First-principles data

AgCa2In [Fm-3m, No. 225] | DFT-r2SCAN | lowest zone-center optical phonon frequency (negative if imaginary) 52.88 1/cm
Pt9AlSn2 [P4/mmm], neutral Pt vacancy (site 3 of 4), 24-atom cell, from the pure elements | r²SCAN+rVV10+SOC (remark: doubtful: it includes the strain energy of another functional's geometry) | E_f 1.2 eV
Al6Nb4RhRu [P-3m1, No. 164] | PET-MAD-S 1.6 (machine-learned potential) | cell volume per atom 15 Å³/atom
Al2Ru(101) [I4/mmm, No. 139], 11.7 Å film | DFT (LDA) (remark: doubtful: it includes the strain energy of another functional's geometry) | E_surf 2.5 J/m²
Gd2S3-type O3Y2(001) [Pnma, No. 62], 12.8 Å film | GW (G₀W₀@PBE) | calculated bandgap 4.0 eV; vs measured: bulk O3Y2 (Ia-3): band gap 5.6 eV (approximate value)
Al3As3InP(11-20) [R3m, No. 160], 10.1 Å film | HISS | calculated bandgap 1.8 eV
TaTiW4(100) [Cmmm, No. 65], 4.5 Å film | DFT-r2SCAN | mean nearest-neighbour distance 2.577 Å | distance between the top and bottom atomic planes of the slab 2.190 Å | shortest interatomic distance d_min 2.520 Å
IrNi3Pt3(0001) [R-3, No. 148], 8.6 Å film | DFT-PBEsol | net spin moment 0.3 μB per atom
PtAgCu2 [I4/mmm], Au substituting for Cu, 1 in 16 | DFT-r2SCAN | density of states within about 0.4 eV of the Fermi energy 0.286 states/eV per atom
Mg2O5Zn3 [C2, No. 5] | DFT-PBEsol | CBM effective mass 0.24 m_0
Sn5Sr [Immm, No. 71] | DFT-r2SCAN | cell volume per atom 30 Å³/atom
Al4CN2O [I-42m, No. 121], neutral vacancy on the N sublattice, 40-atom cell | DFT-r2SCAN | calculated largest energy gap near the Fermi level 1.833 eV | calculated E_gap (HOMO-LUMO) 0.000 eV